Simulation summary

Ge5 S6 Sn1 [P2/m]; LAK (remark: doubtful: it includes the strain energy of another functional's geometry); formation energy: -0.10 eV/atom
B3 Ba1 Li1 N6 Pb3 [R3̄m]; DFT (PBEsol); formation energy: -0.38 eV/atom
ordered Sn₀.₂Ge₀.₂Si₀.₆ [Imm2]; r2SCAN meta-GGA; formation energy: 0.10 eV/atom
O2 Sn1 Zn1 [Pmmn]; revTPSS (remark: doubtful: it includes the strain energy of another functional's geometry); formation energy: -1.12 eV/atom
Co1 Cu3 [Cmmm]; DFT (PBEsol); formation energy: 0.12 eV/atom
Hf1 Pt1 Se6 Sn1 [P3m1]; rev-vdW-DF2; formation energy: -0.68 eV/atom
ordered Mg₀.₄Cd₀.₆Se₀.₆Te₀.₄ [R3m]; PET-MAD-S 1.6+D3(BJ) (machine-learned potential); formation energy: -0.90 eV/atom
As4 Hg1 In4 Se1 [R3m]; SOGGA; formation energy: -0.16 eV/atom
Mg7 S5 Se2 [R3̄m]; HSE06 hybrid DFT (remark: doubtful: it includes the strain energy of another functional's geometry); formation energy: -1.51 eV/atom
ZrTi3SSe7 [Cm]; r2SCAN+rVV10; formation energy: -1.40 eV/atom
Ba1 Li2 O4 Si1 [I4̄2m]; r2SCAN meta-GGA; formation energy: -2.87 eV/atom
Ba4Mg3Zn [P4/mmm]; r2SCAN meta-GGA; formation energy: -0.08 eV/atom
Ag8 Si1 [I4/mmm]; PET-OMAD-S (machine-learned potential); formation energy: 0.06 eV/atom
Ag1 Bi1 F6 Rb2 [Fm3̄m]; DFT (PBEsol); formation energy: -2.22 eV/atom
ordered Sc₂In₀.₅Ga₀.₅N [P6̄m2]; r2SCAN meta-GGA; formation energy: -1.36 eV/atom
Bi2 In2 S9 Sb2 [C2/m]; HSE06+D3(BJ) (remark: doubtful: it includes the strain energy of another functional's geometry); formation energy: -0.50 eV/atom
Mo2 P1 [I4/mcm]; HSE06 hybrid DFT; formation energy: -0.34 eV/atom
Fe3Al4 [C2/m]; DFT (PBEsol); formation energy: -0.18 eV/atom
Ge1 O5 Sc2 Zn1 [P3m1]; revTPSS (remark: doubtful: it includes the strain energy of another functional's geometry); formation energy: -2.30 eV/atom
In4BP5 [R3m]; PET-OMAD-S (machine-learned potential); formation energy: 0.01 eV/atom
CaAl2Se2S2 [P-4]; r2SCAN meta-GGA; formation energy: -1.48 eV/atom
In6AsN5 [P31m]; SevenNet-l3i5 (machine-learned potential); formation energy: 0.10 eV/atom
CsNa2P [R-3m]; HSE06 hybrid DFT; formation energy: -0.29 eV/atom
C10H8BrAs3O2 [P21/m]; HSE06+D3(BJ) (remark: doubtful: it includes the strain energy of another functional's geometry); formation energy: 0.11 eV/atom
CrFe5Zn2 [I4/mmm]; rVV10 (remark: doubtful); formation energy: 0.05 eV/atom
F1 O4 Rb3 Se1 [I4/mcm]; vdW-DF2 (remark: doubtful: it includes the strain energy of another functional's geometry); formation energy: -1.84 eV/atom
Pd1 V1 [P4/mmm]; RPA@PBEsol (remark: doubtful: it includes the strain energy of another functional's geometry); formation energy: -0.27 eV/atom
Cu1 Hg2 In1 S4 [Cm]; vdW-DF3-opt2 (remark: doubtful: it includes the strain energy of another functional's geometry); formation energy: -0.36 eV/atom
Rh7 Si1 [Fm3̄m]; N12; formation energy: -0.25 eV/atom
Ag1 K1 O2 [Cmcm]; HSE06 hybrid DFT; formation energy: -0.60 eV/atom
CrPt6Mn [P4/mmm]; SevenNet-l3i5 (machine-learned potential); formation energy: -0.34 eV/atom
S5 Zr1 [Cmcm]; r2SCAN+D3(BJ); formation energy: -0.87 eV/atom